Computed values

When pyrochlore Mn2Sb2O7 is calculated with PBEsol (remark: not the ground state), the density of states within about 0.4 eV of the Fermi energy is 0.161 states/eV per atom, the degree of spin polarisation around EF is 90.10 % and the max. atomic spin moment ms is 4.365 μ_B.
When a neutral vacant Ni site (site 2 of 3) in ScNi7 (P-6m2) (24-atom simulation cell) is calculated with rMS-RPBEl, the density of states within about 0.4 eV of the Fermi energy is 1.076 states/eV per atom, the degree of spin polarisation around EF is -52.31 %, the total spin magnetic moment of the cell is 8.352 μ_B and the max. atomic spin moment ms is 0.532 μ_B.
When a neutral vacant Sn site (7-fold site) in Co3Sn7 (Im-3m) (40-atom simulation cell) is calculated with LDA, the density of states within about 0.4 eV of the Fermi energy is 0.481 states/eV per atom.
When a neutral Fe-on-Ni antisite (next to 4 Ni and 8 Pd) in FePd4Ni3 (C2/m) (32-atom cell) is calculated with r2SCAN, the density of states within about 0.4 eV of the Fermi energy is 0.891 states/eV per atom, the degree of spin polarisation around EF is -65.97 %, the total spin magnetic moment of the cell is 30.06 μ_B and the max. atomic spin moment ms is 3.345 μ_B.
We ran r²SCAN+rVV10 on NbCr4Ga (F-43m) and found that its density of states within about 0.4 eV of the Fermi energy is 0.568 states/eV per atom.
We ran BLYP on a neutral B interstitial in WRh7 (Fm-3m) (32-atom cell) and found that its density of states within about 0.4 eV of the Fermi energy is 1.088 states/eV per atom.
We ran PBEsol on an Al-on-Ge substitution (next to 4 Ni, 4 Pt and 1 Rh) in RhPtNi2Ge2 (P4mm) (dopant: Al, 12.5%) and found that its density of states within about 0.4 eV of the Fermi energy is 0.564 states/eV per atom.
We ran WC on YIn2SnSe4 (P2/m) and found that its density of states within about 0.4 eV of the Fermi energy is 0.331 states/eV per atom.
When neutral antisite Co on the Pd sublattice in Ti4Co3Pd (R-3m) (32-atom simulation cell) is calculated with r²SCAN+rVV10, the density of states within about 0.4 eV of the Fermi energy is 0.805 states/eV per atom, the degree of spin polarisation around EF is 25.80 %, the total spin magnetic moment of the cell is 10.93 μ_B and the max. atomic spin moment ms is 1.536 μ_B.
When neutral interstitial C in Cu3Si (C2/m) (32-atom simulation cell) is calculated with HSE06, the density of states within about 0.4 eV of the Fermi energy is 0.206 states/eV per atom.
When a Se-on-N substitution in Hf2Zr2CN (Cmmm) (substitution level 1/4) is calculated with HISS, the density of states within about 0.4 eV of the Fermi energy is 0.355 states/eV per atom.
When Au10ZnAgSb2 (I4/mmm) is calculated with LDA, the density of states within about 0.4 eV of the Fermi energy is 0.387 states/eV per atom.
We ran r2SCAN on BaSr2Y3Ag3In3 (Imm2) and found that its density of states within about 0.4 eV of the Fermi energy is 0.603 states/eV per atom.
We ran r2SCAN on a neutral vacant Sr site in Sr2Au3Al4Sb (P-4m2) (30-atom simulation cell) and found that its density of states within about 0.4 eV of the Fermi energy is 0.401 states/eV per atom.
We ran r²SCAN+D3(BJ)-ATM on a Li-on-Ga substitution in Sc2Cu3Ga (R-3m) (substitution level 1/4) and found that its density of states within about 0.4 eV of the Fermi energy is 0.681 states/eV per atom.
We ran r²SCAN+SOC on a H-on-N substitution in WC-type TaN (dopant: H, 12.5%) and found that its density of states within about 0.4 eV of the Fermi energy is 0.297 states/eV per atom.
When a sheet of Cu2Sb2Se5 is calculated with r²SCAN+SOC, the density of states within about 0.4 eV of the Fermi energy is 0.542 states/eV per atom.
We ran PBEsol on a Nb-on-W substitution in V3W (P4/mmm) (substitution level 1/8) and found that its density of states within about 0.4 eV of the Fermi energy is 1.346 states/eV per atom.
We ran SOGGA11 on a neutral Sn vacancy (site 2 of 3) in Au2Cu3InSn6 (P-3m1) (36-atom cell) and found that its density of states within about 0.4 eV of the Fermi energy is 0.388 states/eV per atom.
When an Ag-on-Zn substitution in Ir3Zn (I4/mmm) (substitution level 1/8) is calculated with r2SCAN, the density of states within about 0.4 eV of the Fermi energy is 0.618 states/eV per atom.
When a Te-on-As substitution (next to 1 Al and 3 Ga) in Ga2Al4N3As3 (P3m1) (substitution level 1/9) is calculated with HSE12s, the density of states within about 0.4 eV of the Fermi energy is 0.094 states/eV per atom.
We ran LDA on a neutral Sc vacancy in ScCoH3 (Cmcm) (40-atom cell) (remark: doubtful: the average over energy may be far from the value at the Fermi level itself, and can even change the other way) and found that its density of states within about 0.4 eV of the Fermi energy is 0.270 states/eV per atom.
We ran r2SCAN on a neutral vacant Mg site in Mg2Pt9Ga (P4/mmm) (24-atom simulation cell) and found that its density of states within about 0.4 eV of the Fermi energy is 0.741 states/eV per atom.
When Ti3VTe8 (R-3m) is calculated with GAM, the density of states within about 0.4 eV of the Fermi energy is 0.606 states/eV per atom, the degree of spin polarisation around EF is 26.64 % and the max. atomic spin moment ms is 1.724 μ_B.
When Pd6AuIn8 (R-3) is calculated with r²SCAN+SOC, the density of states within about 0.4 eV of the Fermi energy is 0.337 states/eV per atom.
When a neutral vacant Pd site (site 2 of 3) in Y2Pd4Ga3Ge (P-4m2) (30-atom simulation cell) is calculated with PBEsol, the density of states within about 0.4 eV of the Fermi energy is 0.507 states/eV per atom.
We ran r²SCAN+SOC on a Ge-on-Si substitution in Nb4AlSiC2 (P-6m2) (substitution level 1/4) and found that its density of states within about 0.4 eV of the Fermi energy is 0.369 states/eV per atom.
When Ta2CrS6 (C2/m) is calculated with rVV10, the density of states within about 0.4 eV of the Fermi energy is 0.304 states/eV per atom, the degree of spin polarisation around EF is -44.54 % and the max. atomic spin moment ms is 2.367 μ_B.
When a Pb-on-Ti substitution in Ti2AlC MAX phase (P63/mmc) (substitution level 1/16) is calculated with r²SCAN+SOC, the density of states within about 0.4 eV of the Fermi energy is 0.379 states/eV per atom.
We ran PBEsol on TaMnIr2 (P4/mmm) and found that its density of states within about 0.4 eV of the Fermi energy is 0.744 states/eV per atom, its degree of spin polarisation around EF is -30.22 % and its max. atomic spin moment ms is 2.058 μ_B.
When Sc2ZrO (Cmmm) is calculated with SCAN+rVV10, the density of states within about 0.4 eV of the Fermi energy is 0.848 states/eV per atom.
We ran v2-sregTM on a Ge-on-Sb substitution in Ti2SbS (R3m) (substitution level 1/16) and found that its density of states within about 0.4 eV of the Fermi energy is 0.685 states/eV per atom.